r2SCAN+rVV10 run on hydroxylated monoclinic HfO₂(1̄11) surface (2.3 terminal OH/nm², 2.3 bridging OH/nm²), O atom (in HOZn; bonded to H and Zn, and to Hf of the surface) of the adsorbed product of the step O-ZnEt* + H2O → O-Zn(OH)* + C2H6 (earlier: ZnEt2 binds at O-H and loses Et as C2H6), θ = 0.76 nm⁻² (remark: the product may have lower forms) finished: bonded O–H distance = 0.96 angstrom, bonded O–Zn distance = 1.91 angstrom, bond length between adsorbate O and surface Hf = 2.22 angstrom, height above the topmost non-hydrogen atom of the adsorbate-free surface = 0.6 angstrom